Simulation summary

Crystal; Symmetry; Case; Functional; Remark; Result
Sc4RhInGa2; R-3m; (11-20) surface, 9.5 Å film; optPBE-vdW; doubtful: it includes the strain energy of another functional's geometry; surface energy 1.12 J/m2
KCd2Zn2As3; R-3m; (11-20) surface, 4.2 Å film; HSE12; -; electron affinity 2.51 eV
BeHgS2; Pna21; (100) surface, 6.4 Å film; HSE12s; -; ionization energy 6.80 eV
CaPd₂InGa; -; (100)-oriented film, around 9 Å in thickness, indices relative to the ordered structure's axes; HSE12; -; density of states within about 0.2 eV of the Fermi level 0.375 states/eV per atom